Simulation summary

When the etch step (*O)2Si(OH)2 + H2O(g) + H2O(g) → (*O)Si(OH)3 + *OH + H2O(g) (H2O breaking the Si-O back bond, with a second H2O as the proton's relay; once the site has reacted with 1 H2O) on SiO$_{2}$ (amorphous, free surface OH: 1.4 nm⁻²) (at the Si atom initially coordinated to four O atoms at 1.61, 1.63, 1.63 and 1.64 Å, breaking the 1.61 Å bond, 1.45 nm² supercell) is calculated with RPBE//r2SCAN+rVV10 (remark: r2SCAN+rVV10 missed its lab check on barriers; a higher saddle may lie on the way; one patch of a glass that a learned potential made; one site of one small amorphous model; the barrier may be largely the molecule's release from another site; the saddle may be that of another motion; the surface is metastable, as it has a lower form), the reaction barrier measured from the adsorbed initial state is 2.63 eV, the transition-state energy minus the sum of the isolated reactant energies is 1.32 eV and the E(TS) − E(adsorbed products) is 1.20 eV.